Computed values

## chalcopyrite CuAlS2 in I-42d
r2SCAN meta-GGA results
magnetic moment: 0.0 μB per atom

## K3BS3 in P2_1/c
r²SCAN+rVV10 results
magnetic moment: 0.0 μB per atom